| compound | system | functional | remark | energy relative to the rock-salt phase [meV per formula unit] |
|---|---|---|---|---|
| (Zn_Mg)_4 in wurtzite MgO, 16-f.u. cell | single quasirandom atomic arrangement, relaxed to σ$_{ij}$ = 0 | HSE06 on r2SCAN+rVV10 geometries | not checked against measurements; the wurtzite cell's phonons weren't tested | 47.7 |